Computed values

- EuHBr (P4/nmm), S substituting for Br, 1 in 8: PBEsol substitutional energy -0.1 eV
- hafnium uranium nitride (Hf3UN4) (Pm-3m): PBEsol E_f -1.8 eV atom⁻¹
- intermetallic Mg2MnNi3 (P63/mmc), Mn_Ni^{×} center, 36-atom supercell: r2SCAN average outward displacement of the defect's nearest neighbors 0.038 Å, maximum host-atom displacement 0.126 Å
- palladium zinc arsenide (Pd14ZnAs) (Amm2), Zn_Pd^{×} center (site 1 of 7), 32-atom supercell: r2SCAN+D3(BJ) density of states N(E) averaged over approximately EF ± 0.4 eV 0.936 states/eV per atom
- Cu4ZrS4 (I-42m), (001) surface, 10.7 Å film: PBEsol electron affinity (EA) 4.7 eV
- Zn6S3Se2Te (Cm), Te_Se^{×} center (site 1 of 2), 36-site supercell, all Δμ = 0 relative to the elemental phases: PET-MAD-S 1.6 (machine-learned potential) defect formation enthalpy ΔHf 0.8 eV
- LaMgNO (100) (Pca21), d_slab = 5.7 Å: AM05 ionization potential 3.1 eV
- In6PSb5 (C2/m): SG4 density of states N(E) averaged over approximately EF ± 0.4 eV 0.551 states/eV per atom
- tin selenide (SnSe2) (R-3m), sheet, 3-layer: r2SCAN+D3(BJ) cleavage energy 0.3 J m-2
- intermetallic Ba8ZnGa2 (C2/m): HSEsol calculated electronic band gap 0.0 eV
- Cu3Au-type Mn3Sb (111), d_slab = 4.3 Å: PBEsol surface formation energy 1.7 J m-2
- intermetallic K5AuBi2 (R-3m): HSE06 calculated maximum gap around the Fermi energy 0.862 eV, calculated ε(lowest unoccupied) − ε(highest occupied) 0.862 eV
- lanthanum copper gallium germanide (La2Cu3GaGe4) (P-4m2), In_Ge center (site 1 of 3), 1-in-16 replacement: r2SCAN+SOC density of states N(E) averaged over approximately EF ± 0.4 eV 0.255 states/eV per atom
- intermetallic ZrAgAl (P-6m2): SevenNet-0 (machine-learned potential) (remark: doubtful: it relaxed to a cell whose proportions differ from the given one's by over 8%) cell volume per atom 19 Å³/atom
- Sr3V2O8 (C2), (100) surface, 8.7 Å film: HSE06 calculated electronic band gap 4.7 eV; vs experiment: bulk Sr3V2O8 (rhombohedral, R-3m): optical gap 3.85 eV (fundamental absorption boundary, optical absorption)
- CrZrVHfN4 (Pmm2): PET-OMat-S (machine-learned potential) Debye characteristic temperature from elastic data 571.0 K
- intermetallic NiSnBi (11-20) (R-3m), d_slab = 8.5 Å: r2SCAN surface formation energy 0.7 J m-2
- double perovskite NbAlSr2O6, Ga_Nb center, 1-in-4 replacement: TASK largest on-site spin moment 0.189 μB
- scandium oxide (Sc3O) (P6322), (11-20) slab, d_slab = 11.1 Å: HSE06 calculated electronic band gap 0.0 eV
- Cu3AsS4 (P-43m), In_As center, 1-in-4 replacement: r2SCAN density of states N(E) averaged over approximately EF ± 0.4 eV 0.413 states/eV per atom
- Ba3Ti2PbO9 (Amm2), neutral Ba vacancy (site 1 of 2), 30-atom cell, from the pure elements: PBEsol defect formation enthalpy ΔHf 9.0 eV
- Sn2GeSi3N8 (Cc): MACE-MPA-0 (machine-learned potential) polycrystalline longitudinal elastic wave velocity vl 7.278 km/s, polycrystalline transverse sound velocity 3.806 km/s, Debye characteristic temperature from elastic data 539.1 K
- magnesium gold fluoride (MgAuF5) (P-1), In_Mg center, 1-in-4 replacement: PBEsol total magnetization of the cell 1 μB, largest on-site spin moment 0.512 μB
- intermetallic Mg6ZnGa (I4/mmm), Tl_Ga center, 1-in-5 replacement: PBEsol (remark: doubtful) density of states N(E) averaged over approximately EF ± 0.4 eV 0.377 states/eV per atom
- NiSeS, sheet: r2SCAN E_vac − EF 5.0 eV
- cadmium zinc sulfide (CdZnS2) (I-42d), (110) slab, d_slab = 4.0 Å: vdW-DF-cx calculated electronic band gap 2.7 eV
- intermetallic WPtNi (100) (I4mm), d_slab = 6.8 Å: r2SCAN surface formation energy 2.8 J m-2
- yttrium platinum silicide (Y2PtSi3) (Fmmm), Lu_Y center (next to 4 Pt and 8 Si), 1-in-8 replacement: PBEsol density of states N(E) averaged over approximately EF ± 0.4 eV 0.352 states/eV per atom
- tantalum titanium carbide (Ta2Ti3C5) (R-3m), Va_C^{×} center (next to 6 Ti), 40-site supercell, all Δμ = 0 relative to the elemental phases: HSE06 (remark: doubtful: it includes the strain energy of another functional's geometry) defect formation enthalpy ΔHf 1.0 eV
- intermetallic CsK3Mg2Pb2 (Pm), Li_Mg center, 1-in-8 replacement: r2SCAN lattice parameter along the a axis 7.094 Å, b-axis lattice constant 6.635 Å, unit-cell parameter c 7.428 Å, ⟨d⟩ from the doped site to its 2 NNs 2.828 Å, relative change in volume per atom -0.210 %
- Ti5VC2N4 (Cm): AM05 density of states N(E) averaged over approximately EF ± 0.4 eV 0.392 states/eV per atom
- intermetallic Y3Tl (R-3m), Hg_Tl center, biaxial ε∥ = +0.75% on (111), doping level 1/9: r2SCAN substitutional energy 0.1 eV